First-principles data

formula & symmetry & functional & remark & enthalpy of mixing ΔH$_{mix}$ from the P42/mmc end members TaW$_2$Mo$_5$ and TaTi$_2$Mo$_5$ [meV/atom] \\
\hline
intermetallic TaTiWMo$_5$ & P4$_2$/mmc, #131 & LAK & doubtful: it includes the strain energy of another functional's geometry & -36.51 \\